DFT results

NiIn₃ (P6₃/mmc) by PBE (remark: doubtful: it includes the strain energy of another functional's geometry) -> E_form 0.19 eV per atom
MnNiSe₂ (R3̄m) by optB88-vdW (remark: doubtful) -> N(E) within ~0.2 eV of E_F 0.300 states/eV per atom, mean carrier speed at the Fermi energy 4.164 10⁵ m/s, near-E_F spin polarization 57.70 %, largest local spin magnetic moment μ_spin 3.858 Bohr magnetons